We ran HSE06 hybrid DFT on Sn2SeS3 (space group R-3m) (biaxial ε∥ = -2.4%, (0001) plane) and found that its calculated smallest direct gap is 1.587 eV.
When IrLiTe2 (space group R-3m) is calculated with r2SCAN meta-GGA, the calculated smallest direct gap is 1.094 eV.